First-principles data

tetragonal MgTa4Rh5 [P4/mmm, no. 123] by DFT (r2SCAN) -> Drude plasma frequency 5.66 eV, r.m.s. Fermi speed 4.86 ×10⁵ m/s, ρ_0 × λ 8.26 ×10⁻¹⁶ Ω m², smallest principal plasma frequency 4.98 eV, plasma frequency along the direction where it is highest 5.97 eV, ρλ product along the best axis 7.38 ×10⁻¹⁶ Ω m²
monoclinic C14H11NO [P2_1, no. 4] by r2SCAN+rVV10 -> m_e* along b 1.5 m_e, electron effective mass along a 9.0 m_e
tetragonal SrMg2Hf2O7 [I4/mmm, no. 139] by DFT (r2SCAN) -> density-of-states mass of conduction electrons 1.0 m_e, effective density of states in the conduction band at 300 K 2.5e+19 cm^-3, gap to the next-higher conduction band 0.00 eV, hole effective mass m_p* 1.8 m_e, m_h* (DOS) 3.8 m_e, effective valence band density of states (300 K) 1.8e+20 cm^-3
monoclinic ordered VIrGe0.5Si0.5 [Pm, no. 6] by hybrid DFT (HSE06) -> computed E_g (direct) 1.50 eV, computed band gap including spin-orbit coupling 1.11 eV, computed direct gap E_g,dir with spin-orbit coupling included 1.44 eV
orthorhombic Na2SrCl4 [Cmcm, no. 63] by r2SCAN+rVV10 -> Sr quadrupolar coupling constant C_Q (absolute value) 31.7 MHz, maximum strontium nuclear quadrupole resonance (NQR) frequency 4.84 MHz
hexagonal Y5As3 [P6_3/mcm, no. 193] by DFT (r2SCAN) -> number of electrons in occupied 4d states per Y atom 2.2, occupied Y 4d band center relative to the Fermi level -2.15 eV, number of electrons in occupied 4s states per As atom 1.5, occupied As 4s band center relative to the Fermi level -11.42 eV, number of electrons in occupied 4p states per As atom 3.8, occupied As 4p band center relative to the Fermi level -3.47 eV
orthorhombic LaY2Se3 [Immm, no. 71] by r2SCAN+rVV10 -> elastic constant C44 14.8 GPa, elastic constant C55 90.9 GPa, elastic constant C66 18.5 GPa
orthorhombic RbSF5 [Pnma, no. 62] by DFT (r2SCAN) -> S quadrupolar coupling constant C_Q (absolute value) 22.9 MHz, maximum sulfur nuclear quadrupole resonance (NQR) frequency 11.5 MHz
C10H9CuN3O6PV [P-1] by r2SCAN+rVV10 -> magnetic moment 0.03 μB/atom
hexagonal Sc6PtAs2 [P-62m, no. 189] by DFT (r2SCAN) -> 400–700 nm absorption cross section per volume of a sphere in water in the small-particle limit 19 μm²/μm³, 700–1350 nm absorption cross section per volume of a sphere in water in the small-particle limit 5.2 μm²/μm³
monoclinic nickel diphosphide by DFT (r2SCAN) -> conduction-band effective mass at 11° from the a axis 0.086 m_e, electron effective mass at 11° from the normal to the ab plane 0.50 m_e, m_e* along b 0.75 m_e
W5RhIr4 [P4/mmm] by DFT (r2SCAN) -> reflectance (λ = 450 nm) 59 %, reflectance (λ = 550 nm) 58 %, reflectance (λ = 633 nm) 59 %, reflectance (λ = 650 nm) 59 %
monoclinic MnInCl3 [C2/m, no. 12] by r2SCAN+U+rVV10 shifted to the HSE06 gap -> direct optical absorption onset E_onset at 1 μm⁻¹ 3.43 eV, computed absorption onset relative to the band gap 0.01 eV, direct optical absorption onset E_onset at 10 μm⁻¹ 3.44 eV, direct absorption coefficient at 589 nm 0.00 per μm, ideal solar cell efficiency η (thickness L = 0.5 μm, direct absorption) 1.6 %
monoclinic Ba2Ga2Ge2P [C2/m, no. 12] by DFT (r2SCAN) -> reflectance (λ = 450 nm) 46 %, reflectance (λ = 550 nm) 48 %, reflectance (λ = 633 nm) 50 %, reflectance (λ = 650 nm) 50 %
trigonal Tl3PbCd2F9 [P-3m1, no. 164] by r2SCAN shifted to the HSE06 gap -> long-wavelength index of refraction 1.77, ε_∞ 3.12, 589 nm refractive index 1.80, long-wavelength refractive-index anisotropy 0.006, birefringence at a wavelength of 589 nm 0.005, Abbe's number 30
triclinic C12H9BrCl3NO [P-1, no. 2] by r2SCAN+rVV10 -> mean net atomic charge of C from Bader analysis 0.10 e, mean net atomic charge of H from Bader analysis 0.22 e, mean net atomic charge of O from Bader analysis -1.23 e, mean net atomic charge of N from Bader analysis -1.21 e, mean net atomic charge of Br from Bader analysis -0.12 e, mean net atomic charge of Cl from Bader analysis -0.22 e
trigonal RbNaPoCl6 [P312, no. 149] by r2SCAN+rVV10 shifted to the HSE06 gap -> long-wavelength index of refraction 1.82, ε_∞ 3.31, 589 nm refractive index 1.88, long-wavelength refractive-index anisotropy 0.004, birefringence at a wavelength of 589 nm 0.005, Abbe's number 18
cubic RbPaS3 [Pm-3m, no. 221] by r2SCAN+rVV10 shifted to the HSE06 gap -> direct absorption coefficient at 589 nm 0.00 per μm, ideal solar cell efficiency η (thickness L = 0.5 μm, direct absorption) 19.9 %
Ca2TaN3 [Cmc21] by DFT (r2SCAN) -> electron effective mass along the c axis 0.41 m_e, electron effective mass along a 0.42 m_e, m_e* along b 1.9 m_e
Ba2BrCl3 [P-4m2] by r2SCAN+rVV10 -> valence-band hole effective mass within the ab plane 1.1 m_e, hole mass parallel to the c-axis 20 m_e
triclinic C14H20N2S2 [P-1, no. 2] by r2SCAN+rVV10 -> formation energy per atom -0.07 eV atom⁻¹
orthorhombic Ti2MoAu2 [Cmmm, no. 65] by DFT (r2SCAN) -> 400–700 nm absorption cross section per volume of a sphere in water in the small-particle limit 11 μm²/μm³, 700–1350 nm absorption cross section per volume of a sphere in water in the small-particle limit 3.9 μm²/μm³
monoclinic ordered NiGe0.75Si0.25 [P2_1/m, no. 11] by DFT (r2SCAN) -> ρλ along the worst axis 17.7 ×10⁻¹⁶ Ω m²
orthorhombic HoOsB2 [Pnma, no. 62] by DFT (r2SCAN) -> unscreened Drude plasma frequency ħω_p 2.00 eV, lowest of the three principal unscreened plasma energies 1.76 eV, ħω of the lowest plasmon 20.78 eV, absorptance averaged over the solar spectrum in the opaque limit 52 %, luminous transmittance of a 10 nm thick film 24 %, hyperbolic bandwidth 0.00 eV
cubic HfIr2Zn [Fm-3m, no. 225] by DFT (r2SCAN) -> imaginary part of the interband dielectric function at 3 eV 15, imaginary part of the interband dielectric function at 5 eV 14
orthorhombic RhGa2Al [Cmcm, no. 63] by DFT (r2SCAN) -> avg. Bader vol. (Rh) 21.9 Å3, avg. Bader vol. (Ga) 14.9 Å3, avg. Bader vol. (Al) 8.7 Å3
Rh5Te8 [P-3m1] by DFT (r2SCAN) -> avg. Bader vol. (Rh) 17.5 Å3, avg. Bader vol. (Te) 27.4 Å3
triclinic C26H32N2NiO2S4 [P-1, no. 2] by hybrid DFT (HSE06) -> computed E_g (direct) 3.32 eV, computed band gap including spin-orbit coupling 3.30 eV
orthorhombic Cs3Cd2Br3Cl4 [Immm, no. 71] by hybrid DFT (HSE06) -> computed electronic band gap 3.08 eV
orthorhombic Pd8Au2Te [Immm, no. 71] by DFT (r2SCAN) -> number of electrons in occupied 4d states per Pd atom 9.4, occupied Pd 4d band center relative to the Fermi level -2.41 eV, number of electrons in occupied 5d states per Au atom 9.7, occupied Au 5d band center relative to the Fermi level -3.91 eV, number of electrons in occupied 5s states per Te atom 1.7, occupied Te 5s band center relative to the Fermi level -12.99 eV
orthorhombic TlGd2CuS4 [Cmcm, no. 63] by DFT (r2SCAN) -> CBM effective mass 0.84 m_e
orthorhombic RbZnBr3 [Cmc2_1, no. 36] by r2SCAN+rVV10 -> V/N 32.1 Å3/atom